WC run on RhHf2 (I4/mmm, no. 139) finished: density of states within about 0.2 eV of the Fermi level = 0.738 states/eV per atom, mean Fermi velocity = 3.633 10⁵ m/s
r2SCAN+SOC run on RhIrTa6 (Pm-3, no. 200) finished: density of states within about 0.2 eV of the Fermi level = 0.392 states/eV per atom